According to DFT-LDA, ordered Mn3Al0.5Ga0.5 (space group P4/mmm) (remark: doubtful: it includes the strain energy of another functional's geometry) has a mixing enthalpy with respect to Pm-3m Mn3Ga and Pm-3m Mn3Al of -46.84 meV/atom.